DFT results

amorphous InGaZnO₄, O atom (bonded to 2 In, 1 Ga and 1 Zn; 3.09 Å from the defect) at an O vacancy holding one H (charge -1; as H on metal; the missing O was bonded to 1 In, 1 Ga and 1 Zn; nearest metals In at 1.8 Å, Zn at 1.9 Å, Ga at 2.1 Å, In at 2.7 Å and In at 3.5 Å)
functional: DFT (r2SCAN)
remark: not checked against measurements; a learned potential made the glass; it may ionize in a larger cell; metals trap two of the electrons, and in HSE06 such forms are almost never as stable as charge +1; without the cell's charged background, about 0.2 eV higher per unit of positive charge; with the core hole its sign may differ
initial-state O 1s core-level shift (CLS) from the mean O binding energy in the defect-free film: 0.22 eV
defect-induced initial-state shift in the O 1s binding energy of the same atom: -0.33 eV